Simulation summary

Within SCAN, Fe3Al [Fm-3m] (+1% biaxial strain in the (001) plane) is found to have a density of states within about 0.2 eV of the Fermi level of 0.685 states/eV per atom, a mean Fermi velocity of 3.711 10⁵ m/s, a spin polarisation near the Fermi level of -47.86 %, a largest spin moment on one atom of 2.505 μB, an energy relative to the unstrained cell of -8.810 meV/atom and a mean in-plane stress, positive in tension of -4.628 GPa. In experiments on unstrained Fe3Al (Fm-3m), the ordered moment is 1.46 μB (for Fe, Fe II site, average).
Within LDA, In3PAsSb [P3m1] is found to have a computed band gap of 0.00 eV.